amorphous InGaZnO4 of low density (5.24 g/cm³), Ga atom (with a share of the trapped electrons; neighbours O at 1.85, 1.92 and 1.93 Å; nearest metal Ga at 2.42 Å; 3.63 Å from the defect) at interstitial H (charge -1; as a hydroxyl; nearest metals Zn at 2.5 Å, Ga at 2.7 Å, In at 2.9 Å, Ga at 3.3 Å and Ga at 3.6 Å)
functional: r2SCAN
remark: a learned potential made the glass; metals trap two of the electrons, and in HSE06 such forms are almost never as stable as charge +1; includes a lasting rearrangement of the glass
gain of s electrons in the atom's sphere (relative to the same atom without the defect): 0.10

non-crystalline In–Ga–Zn oxide with [In]:[Ga]:[Zn] = 1:3:6, Zn atom (with a share of the trapped electrons; neighbours O at 1.93, 2.05 and 2.06 Å; nearest metal Zn at 2.50 Å; 3.02 Å from the defect) at interstitial H (charge -1; as a hydroxyl; nearest metals Ga at 2.3 Å, Zn at 2.4 Å, Zn at 2.5 Å, Zn at 2.6 Å and Zn at 2.6 Å)
functional: r2SCAN
remark: a learned potential made the glass; metals trap two of the electrons, and in HSE06 such forms are almost never as stable as charge +1; includes a lasting rearrangement of the glass
gain of s electrons in the atom's sphere (relative to the same atom without the defect): 0.05

non-crystalline In–Ga–Zn oxide with [In]:[Ga]:[Zn] = 1:3:2, Ga atom (with a share of the trapped electrons; neighbours O at 1.86, 1.87 and 1.89 Å; nearest metal Ga at 2.40 Å; 2.95 Å from the defect) at interstitial H (charge -1; as a hydroxyl; nearest metals Zn at 2.6 Å, In at 2.6 Å, In at 2.7 Å, Ga at 3.0 Å and Ga at 3.1 Å)
functional: r2SCAN
remark: a learned potential made the glass; metals trap two of the electrons, and in HSE06 such forms are almost never as stable as charge +1
gain of s electrons in the atom's sphere (relative to the same atom without the defect): 0.10

non-crystalline In–Ga–Zn oxide with [In]:[Ga]:[Zn] = 4:2:3, In atom (with a share of the trapped electrons; neighbours O at 2.17, 2.21 and 2.27 Å; nearest metal In at 2.89 Å; 3.73 Å from the defect) at interstitial H (charge -1; as a hydroxyl; nearest metals Zn at 2.4 Å, Zn at 2.4 Å, Ga at 2.5 Å, Zn at 2.6 Å and Ga at 2.8 Å)
functional: r2SCAN
remark: a learned potential made the glass; it may ionize in a larger cell; metals trap two of the electrons, and in HSE06 such forms are almost never as stable as charge +1
gain of s electrons in the atom's sphere (relative to the same atom without the defect): 0.18

amorphous In-Ga-Zn oxide (In:Ga:Zn = 5:1:6), In atom (with a share of the trapped electrons; neighbours O at 2.12, 2.13 and 2.28 Å; nearest metal Zn at 2.59 Å; 2.67 Å from the defect) at interstitial H (charge -1; as a hydroxyl; nearest metals In at 2.6 Å, Zn at 2.6 Å, In at 2.7 Å, Zn at 2.7 Å and In at 2.8 Å)
functional: r2SCAN
remark: a learned potential made the glass; the structure isn't a minimum in HSE06; it may ionize in a larger cell; metals trap two of the electrons, and in HSE06 such forms are almost never as stable as charge +1
gain of s electrons in the atom's sphere (relative to the same atom without the defect): 0.12

non-crystalline In–Ga–Zn oxide with [In]:[Ga]:[Zn] = 5:1:3, In atom (with a share of the trapped electrons; neighbours O at 2.10, 2.21, 2.27, 2.30 and 2.36 Å; nearest metal In at 2.75 Å; 2.64 Å from the defect) at interstitial H (charge -1; as a hydroxyl; nearest metals Zn at 2.6 Å, In at 2.6 Å, Zn at 3.0 Å, In at 3.0 Å and In at 3.2 Å)
functional: r2SCAN
remark: a learned potential made the glass; it may ionize in a larger cell; metals trap two of the electrons, and in HSE06 such forms are almost never as stable as charge +1; includes a lasting rearrangement of the glass
gain of s electrons in the atom's sphere (relative to the same atom without the defect): 0.05

non-crystalline In–Ga–Zn oxide with [In]:[Ga]:[Zn] = 2:1:2, In atom (with a share of the trapped electrons; neighbours O at 2.10, 2.14, 2.16 and 2.47 Å; nearest metal Ga at 2.65 Å; 2.58 Å from the defect) at interstitial H (charge -1; as a hydroxyl; nearest metals Zn at 2.3 Å, In at 2.5 Å, Zn at 2.5 Å, In at 2.6 Å and Ga at 2.7 Å)
functional: r2SCAN
remark: a learned potential made the glass; it may ionize in a larger cell; metals trap two of the electrons, and in HSE06 such forms are almost never as stable as charge +1; includes a lasting rearrangement of the glass
gain of s electrons in the atom's sphere (relative to the same atom without the defect): 0.15

non-crystalline In–Ga–Zn oxide with [In]:[Ga]:[Zn] = 1:2:1, Ga atom (with a share of the trapped electrons; neighbours O at 1.86, 1.90 and 1.91 Å; nearest metal In at 2.60 Å; 3.02 Å from the defect) at an O vacancy holding one H (charge -1; as H on metal; the missing O was bonded to 1 In, 1 Ga and 1 Zn; nearest metals Ga at 1.7 Å, In at 2.1 Å, Zn at 2.5 Å, Ga at 2.9 Å and Ga at 3.1 Å)
functional: r2SCAN
remark: a learned potential made the glass; it may ionize in a larger cell; metals trap two of the electrons, and in HSE06 such forms are almost never as stable as charge +1
gain of s electrons in the atom's sphere (relative to the same atom without the defect): 0.10

amorphous In-Ga-Zn oxide (In:Ga:Zn = 1:1:2), In atom (with a share of the trapped electrons; neighbours O at 2.08, 2.26, 2.32 and 2.40 Å; nearest metal Zn at 2.64 Å; 3.47 Å from the defect) at interstitial H (charge -1; as a hydroxyl; nearest metals Zn at 2.3 Å, Zn at 2.4 Å, In at 2.5 Å, Ga at 2.6 Å and Ga at 2.8 Å)
functional: r2SCAN
remark: a learned potential made the glass; it may ionize in a larger cell; metals trap two of the electrons, and in HSE06 such forms are almost never as stable as charge +1
gain of s electrons in the atom's sphere (relative to the same atom without the defect): 0.20

amorphous In-Zn oxide (In:Zn = 1:3), Zn atom (with a share of the trapped electrons; neighbours O at 2.01, 2.01 and 2.12 Å; nearest metal Zn at 2.44 Å; 4.29 Å from the defect) at interstitial H (charge -1; as a hydroxyl; nearest metals Zn at 2.2 Å, Zn at 2.4 Å, Zn at 2.4 Å, In at 2.6 Å and Zn at 2.7 Å)
functional: r2SCAN
remark: a learned potential made the glass; it may ionize in a larger cell; metals trap two of the electrons, and in HSE06 such forms are almost never as stable as charge +1; includes a lasting rearrangement of the glass
gain of s electrons in the atom's sphere (relative to the same atom without the defect): 0.08

non-crystalline In–Ga–Zn oxide with [In]:[Ga]:[Zn] = 2:1:1, In atom (with a share of the trapped electrons; neighbours O at 2.14, 2.20, 2.26, 2.26 and 2.40 Å; nearest metal Zn at 2.85 Å; 2.25 Å from the defect) at an O vacancy (charge 0; the missing O was bonded to 2 In, 1 Ga and 1 Zn; nearest metals Zn at 1.4 Å, In at 2.3 Å, In at 2.4 Å, Ga at 2.4 Å and Zn at 3.5 Å)
functional: r2SCAN
remark: a learned potential made the glass; it may ionize in a larger cell
gain of s electrons in the atom's sphere (relative to the same atom without the defect): 0.11

non-crystalline In–Ga–Zn oxide with [In]:[Ga]:[Zn] = 1:1:4, In atom (with a share of the trapped electrons; neighbours O at 2.10, 2.33 and 2.34 Å; nearest metal Zn at 3.21 Å; 2.38 Å from the defect) at interstitial H (charge -1; as a hydroxyl; nearest metals In at 2.4 Å, Zn at 2.5 Å, In at 2.6 Å, Zn at 2.6 Å and Ga at 3.5 Å)
functional: r2SCAN
remark: a learned potential made the glass; it may ionize in a larger cell; metals trap two of the electrons, and in HSE06 such forms are almost never as stable as charge +1
gain of s electrons in the atom's sphere (relative to the same atom without the defect): 0.35

non-crystalline In–Ga–Zn oxide with [In]:[Ga]:[Zn] = 3:1:2, In atom (with a share of the trapped electrons; neighbours O at 2.10, 2.12, 2.13 and 2.42 Å; nearest metal In at 2.67 Å; 2.7 Å from the defect) at interstitial H (charge -1; as a hydroxyl; nearest metals Zn at 2.5 Å, Ga at 2.6 Å, Zn at 2.6 Å, Zn at 2.6 Å and In at 2.7 Å)
functional: r2SCAN
remark: a learned potential made the glass; it may ionize in a larger cell; metals trap two of the electrons, and in HSE06 such forms are almost never as stable as charge +1; includes a lasting rearrangement of the glass
gain of s electrons in the atom's sphere (relative to the same atom without the defect): 0.12

amorphous Ga2O3, Ga atom (with a share of the trapped electrons; neighbours O at 1.83, 1.89 and 1.97 Å; nearest metal Ga at 2.45 Å; 1.73 Å from the defect) at an O vacancy (charge 0; the missing O was bonded to 3 Ga; nearest metals Ga at 1.3 Å, Ga at 1.7 Å, Ga at 3.0 Å, Ga at 3.2 Å and Ga at 3.3 Å)
functional: r2SCAN
remark: a learned potential made the glass; includes a lasting rearrangement of the glass
gain of s electrons in the atom's sphere (relative to the same atom without the defect): 0.10

amorphous In-Zn oxide (In:Zn = 1:2), In atom (with a share of the trapped electrons; neighbours O at 2.08, 2.09 and 2.14 Å; nearest metal Zn at 2.77 Å; 1.24 Å from the defect) at an O vacancy (charge 0; the missing O was bonded to 3 In and 1 Zn; nearest metals In at 1.2 Å, Zn at 2.1 Å, In at 2.3 Å, In at 3.1 Å and In at 3.2 Å)
functional: r2SCAN
remark: a learned potential made the glass; the structure isn't a minimum in HSE06
gain of s electrons in the atom's sphere (relative to the same atom without the defect): 0.14